First-principles data

Li2GeF6 in P4_2/mnm was studied in r2SCAN, where its high-frequency dielectric constant ε∞ equals 2.07. Within r2SCAN, Cs2TlAlF6 in Fm-3m is found to have a high-frequency dielectric constant ε∞ of 2.48, a minimum optical phonon frequency at q = 0 of 62 cm^-1 and a wavenumber of the highest vibrational mode at the Brillouin zone center with TO–LO splitting of 615 cm^-1. Li2SiF6 in P321 was studied in r2SCAN, where its high-frequency dielectric constant ε∞ equals 1.94. Tl2BeSiTe4 in I-42m was studied in r2SCAN, where its high-frequency dielectric constant ε∞ equals 10.97. Ba2BiBr in R-3m was studied in r2SCAN, where its high-frequency dielectric constant ε∞ equals 6.66. K3CoF6 in Fm-3m was studied in r2SCAN, where its high-frequency dielectric constant ε∞ equals 2.17, its minimum optical phonon frequency at q = 0 equals -79 cm^-1 and its wavenumber of the highest vibrational mode at the Brillouin zone center with TO–LO splitting equals 633 cm^-1.